Calculated properties

In-Ga-Zn oxide (amorphous, 3:1:2 metal atomic ratio), In atom (bonded to 6 O; 3.23 Å from the defect) at an O vacancy (charge +2; the missing O was bonded to 1 In and 2 Zn; nearest metals Zn at 2.2 Å, In at 2.6 Å, Zn at 2.9 Å, Zn at 3.2 Å and In at 3.2 Å)
functional: r2SCAN meta-GGA
remark: not checked against measurements; a learned potential made the glass; without the cell's charged background, about 0.2 eV higher per unit of positive charge; with the core hole its sign may differ
initial-state contribution to the In 1s binding energy shift from the average over In atoms in the defect-free film: 0.38 eV
initial-state ΔBE(In 1s) vs. the same atom without the defect: 0.33 eV

Si (Fd3̄m, cubic), in compression along [100], other stresses relaxed
functional: r2SCAN meta-GGA
length of the most stretched Si–Si bond at 10% compressive strain: 2.333 Å
length of the most stretched Si–Si bond at 12% compressive strain: 2.331 Å
length of the most stretched Si–Si bond at 14% compressive strain: 2.331 Å
length of the most stretched Si–Si bond at 16% compressive strain: 2.331 Å
length of the most stretched Si–Si bond at 18% compressive strain: 2.333 Å
length of the most stretched Si–Si bond at 20% compressive strain: 2.335 Å

monoclinic HfO₂, Liᵢ center, net spin 0 μB at charge +1 and 1 μB at charge 0
functional: HISS
remark: one charge is never the lowest (negative U)
generalized coordinate change ΔQ, charge states +1/0: 2.44 amu^½ Å
max. atomic displacement, +1/0: 0.20 Å

the aqueous cleavage of the Si-B bond of Si(OH)3-BH3⁻ (a cluster model of boron-doped silicon) by OH⁻, 3 further explicit waters, etchant at 1 mol/L, a second alternative to the lowest path found, direct path with no adduct
functional: ωB97M-V/C-PCM//B3LYP-D4
remark: this method missed its lab check; continuum solvation is poor at so high a charge
largest free energy barrier at 25 °C measured from the reactants or any preceding minimum: 163.1 kJ/mol

amorphous Ga-Zn oxide (Ga:Zn = 1:5), O atom (bonded to 1 Ga and 3 Zn at 1.88 to 2.11 Å), defect-free, quenched sample 2
functional: r2SCAN meta-GGA
remark: such values missed their lab check; a learned potential made the glass
¹⁷O quadrupole coupling C_Q (eQV_zz/h): 2.34 MHz
quadrupolar asymmetry: 0.74

dried amorphous SiO2, with strained, exposed Si and 1.4 free OH per nm², C atom (in CH3O3S; bonded to 3 H and S) of reacted MeSO3H (split into CH3O3S (on Si) and H (on O)), coverage 0.69 per nm²
functional: HSE06 ΔSCF on r2SCAN+rVV10 geometries
remark: not checked against measurements; one small patch, and a learned potential made the glass; the surface is metastable, as it has a lower form; other products may be lower
C 1s core-level shift relative to C bonded to 3 H and S in gas-phase MeSO3H: 0.08 eV

gas-phase dissociative electron attachment e⁻ + AsH2(SiMe3) → AsH(SiMe3)⁻ + H
functional: r2SCAN-D4//ωB97X-D3(BJ)
remark: not checked against measurements
thermodynamic threshold (T = 0 K): 1.54 eV

excess Ru atom in non-crystalline Al₂SiO₅, mean over cells' lowest sites
functional: HSE06 on r2SCAN geometries
remark: not checked against measurements; a learned potential made the glass
(+2/+3) thermodynamic transition level above the valence band edge: 1.39 eV
(+1/+2) thermodynamic transition level above the valence band edge: 2.62 eV
(0/+1) thermodynamic transition level above the valence band edge: 3.24 eV
acceptor ionization energy (-1/0): 4.39 eV

the gas-phase dissociative ionization e⁻ + SnCl(NH2)3 → Sn(NH2)3 + Cl⁺ + 2 e⁻
functional: PBE0-D3(BJ)//ωB97X-D3(BJ)
remark: not checked against measurements
thermodynamic threshold (T = 0 K): 16.82 eV

wurtzite AlN (P63mc), vacancy of Al, in its lowest form at each charge
functional: r2SCAN meta-GGA
remark: not checked against measurements
defect relaxation volume in charge state -1 at EF = E_VBM: 3.6 Å^3
defect relaxation volume in charge state -1 at EF = E_CBM: -3.1 Å^3
dE_f/dε_∥ ((001) biaxial strain, tension positive, charge state -1, EF = E_VBM): -210 meV/%
strain derivative of the defect formation energy for uniaxial stress along [100] (tensile strain positive), charge state -1, EF at the VBM, minimum over defect orientations: -99 meV/%
maximum strain derivative of the defect formation energy over orientations, uniaxial tension along [100], charge state -1, Fermi level at the VBM: -63 meV/%

a single Ru adatom on Mo(110) with Pd in a quarter of its top layer
functional: DFT (PBEsol)
remark: the same calculation in r2SCAN+rVV10 missed its lab check on metal adatoms; the added element's arrangement is assumed
Ead, free-atom reference (negative for exothermic adsorption): -7.059 eV

InAl₇N₈ (Cm, monoclinic), Mgᵢ center, an ordered alloy
functional: HSE06 hybrid DFT
remark: this charge state isn't settled
nearest-neighbour distance dNN of Mg (neighbour: N), charge +2: 1.97 Å
nearest-neighbour distance dNN of Mg (neighbour: N), charge 0: 1.98 Å

clean ruthenium (0001) surface, HfCl4 adsorbed on a full inhibitor layer of trimethoxy(propyl)silane (bound by Si(nPr)(OMe)3 → SiC6H15O3* + ½ H2; 1.9 per nm²), 1.57 nm² cell
functional: optB88-vdW//r2SCAN+rVV10
remark: not checked against measurements
adsorption energy for molecular (undissociated) adsorption, negative if favourable: -1.04 eV

oxygen vacancy with incorporated hydrogen near the interface of amorphous SiO₂ on amorphous InGaZnO₄, model 2, 1.7 Å into the amorphous SiO2 from interface 1
functional: r2SCAN meta-GGA
remark: one site in one model; one charge is only metastable; the passivant doesn't stay bonded at the defect; a nearby site is lower; a lower state of another sort isn't counted; includes a wider rearrangement of the stack; its depth differs with its charge; the same calculation in HSE06 missed its lab check
thermodynamic transition level ε(+1/-1) relative to the valence band maximum of amorphous InGaZnO₄: 1.59 eV

the gas-phase dissociative electron attachment e⁻ + CoH2Cl → CoHCl⁻ + H
functional: PBE0-D3(BJ)//ωB97X-D3(BJ)
remark: not checked against measurements; a ground state's spin is unsure; a species has a lower, rearranged form
thermodynamic threshold (T = 0 K): -1.50 eV

zircon-type HfSiO₄, Va(O) center, net spin 1 μB at charge +1 and 0 μB at charge 0
functional: r2SCAN meta-GGA
remark: one charge is never the lowest (negative U); such values missed their lab check
relaxation energy in charge state +1, from the equilibrium geometry of charge state 0: 1.37 eV
electron–phonon coupling strength (Huang–Rhys factor) in charge state +1, from the geometry of charge state 0: 40
energy of the effective phonon mode at charge +1, 1D configuration coordinate for the +1/0 transition: 29 meV
relaxation energy in charge state 0, from the equilibrium geometry of charge state +1: 1.39 eV
electron–phonon coupling strength (Huang–Rhys factor) in charge state 0, from the geometry of charge state +1: 38
energy of the effective phonon mode at charge 0, 1D configuration coordinate for the +1/0 transition: 31 meV

Ge(110) with H termination away from the reaction site, reaction Si2H5* → SiH* + SiH4(g) (elimination from an adsorbed fragment; the group's SiH3 leaves with one of its own H atoms) at two bonded surface atoms (Ge-Si2H5 and Ge-H), 1.36 nm² cell
functional: ωB97M-V//r2SCAN+rVV10
remark: not checked against measurements
activation barrier: 1.83 eV
reverse barrier height with respect to the products in their adsorbed state: -0.04 eV
energetic span of the reaction path, desorption included (largest rise from any state to a later one): 2.17 eV

rock-salt-structured MgO with Mg-site Be substitution (1 in 16 f.u.), (001) film at +1% biaxial strain, space group Cm, pseudocubic axes a ≤ b, single domain at 0 K and fixed strain
functional: DFT-LDA
remark: not checked against measurements; r2SCAN+rVV10 misses the rise in permittivity seen in real (Be,Mg)O films
out-of-plane dielectric constant between fields of ±1 MV/cm: 9.30
through-thickness polarization induced by a 1 MV/cm field (polarity with the weaker response): 0.73 μC cm⁻²
capacitive energy density at 1 MV/cm (E ⊥ film plane, stiffer bias direction): 0.36 J/cm³

amorphous indium-zinc oxide (1:3 In:Zn), 13 O atoms (those within 4 Å of the defect) at an O vacancy holding one H (charge +1; as H on metal; the missing O was bonded to 2 In and 2 Zn; nearest metals Zn at 1.8 Å, In at 2.2 Å, In at 2.4 Å, Zn at 2.6 Å and Zn at 3.0 Å)
functional: r2SCAN meta-GGA
remark: not checked against measurements; a learned potential made the glass; without the cell's charged background, about 0.2 eV higher per unit of positive charge
site-averaged initial-state O 1s CLBE shift relative to the same sites without the defect: 0.12 eV

splitting of chemisorbed Al(CH₃)₂F into adsorbed Al(CH₃)₂ and a fluorine adatom on Al-terminated Al₃Ti(110)
functional: optB88-vdW//rev-vdW-DF2
remark: this method puts whole depositions too far uphill
energy of reaction with all species adsorbed separately: 0.39 eV

Rh₃In₂S₂ (R3̄m, rhombohedral), r2SCAN structure
functional: LAK + Boltzmann transport with a constant mean free path
remark: the same calculation in r2SCAN missed its lab check
apparent carrier conc. n_Hall at 295 K (from magnitude of avg. RH): 1.18 ×10²² cm⁻³
ratio of Hall mobility to mean free path (in nm) at 295 K: 2.56 cm2/V·s

gaseous MnBr(CO)5⁺, cation of: bromopentacarbonylmanganese
functional: ωB97M-V//ωB97X-D3(BJ)
remark: a ground state's spin is unsure
ground-state spin multiplicity (2S + 1): 2

amorphous Al₂O₃ with 7.2×10¹⁴ OH/cm², reaction O-H* + MoO2Cl2 → O-MoO2Cl* + HCl at a full inhibitor layer of benzotriazole (bound by benzotriazole + OH* → C6H4N3* + H2O; 3.6 per nm²), less one molecule per cell,, 1.11 nm² cell, gas at 10 Pa
functional: transition-state theory on ωB97M-V//r2SCAN+rVV10
remark: not checked against measurements; one patch of a glass that a learned potential made; the slab has a lower form; with estimated vibrations
log10 of the site-normalized net reaction rate in s⁻¹ at 250 °C, with competing channels neglected: 1.2
log10 of the site-normalized net reaction rate in s⁻¹ at 400 °C, with competing channels neglected: 0.6
log10 of the site-normalized net reaction rate in s⁻¹ at 550 °C, with competing channels neglected: 0.3

wurtzite-structure AlN containing 8.33 at.% beryllium and 8.33 at.% tin relative to total cations, stress-free, one quasi-random Al40Be4Sn4N48 cell, single domain
functional: HSE06 hybrid DFT
remark: not checked against measurements
piezoelectric stress coefficient e33: 1.61 C/m2
piezoelectric stress coefficient e31: -0.59 C/m2
piezoelectric stress coefficient e15: -0.31 C/m2
e31,eff of a substrate-clamped thin film: -1.09 C/m2